compound  space group  system  theory  remark  quadrupole coupling eQVzz/h of ⁴⁷Ti [MHz]
tetragonal SrTiO3  No. 140  vanadium-on-titanium substitution, charge -1, spin 1, about C1 symmetry, nucleus: Ti with 6 O at 1.84 to 2.04 Å, 3.85 Å from the atom with the most spin  r²SCAN on HSE06 geometries  not checked against measurements; some of the distortion may be the host's own  -10.8